Calculated properties

Al₂Sr₃O₆ in R3c, No. 161, temperature: 300
functional: r²SCAN
r2SCAN-BTE orientationally averaged lattice thermal conductivity at 300 K in the isotopically pure limit: 1.05 W m-1 K-1
r2SCAN BTE 4ph share of heat-carrying phonon scattering at T = 300 K: 17.2 %
thermal-conductivity-weighted median phonon mean free path at 300 K from r2SCAN BTE calculations: 13.3 nm

(1 1 0) Pd₂MnSc surface in P4/mmm, No. 123
functional: r²SCAN
specific surface energy: 1.32 J/m2